Compound  Case  Method  Remark  Bader atomic charge Q of the attacked silicon centre [e]  Bader charge of the leaving oxygen [e]  Bader charge on the N atom of the molecule [e]  q_Bader(transferred H) [e]
low-density amorphous SiO₂ network  reaction Si-O + NH3 → Si-NH2 + H-O of one molecule with one Si-O bond, with the unreacted molecule near a typical 1.63 Å bond between the Si to be attacked (4 O neighbors) and the leaving O (2 Si neighbors, bond angle 136°)  r²SCAN+rVV10  the glass is a bond-switching model  3.26  -1.63  -1.28  0.46